DFT results

formula, case, functional, remark, result
reconstructed variant of F-bearing amorphous Al2O3, "one impact of a neutral 5 eV H atom, 0° incidence (along the normal), aimed 0.1 Å from the top Al atom, passing an F 1.3 Å above the top at 0.84 Å and an Al at the top at 0.10 Å, slab temperature 0 K, depths from the uppermost host atom, positive into the slab", r2SCAN molecular dynamics, "one trajectory, not a mean; a learned potential made the glass", total kinetic energy of the slab atoms after 0.3 fs 0.00 eV; total kinetic energy of the slab atoms after 2.3 fs 0.00 eV; total kinetic energy of the slab atoms after 4.4 fs 0.00 eV; total kinetic energy of the slab atoms after 6.5 fs 0.01 eV; total kinetic energy of the slab atoms after 9.1 fs 0.11 eV; total kinetic energy of the slab atoms after 11.4 fs 0.31 eV
SiH(CH3)3 adsorbed on Ir(111) precovered with 1.9 hfac per nm², "1.61 nm² cell, hfac: hexafluoroacetylacetonate", rev-vdW-DF2, -, closest H(ads)–Ir(surf) contact 1.76 Å; longest C–Si bond in the adsorbed species 1.87 Å; r(Si–H) within the adsorbate 1.67 Å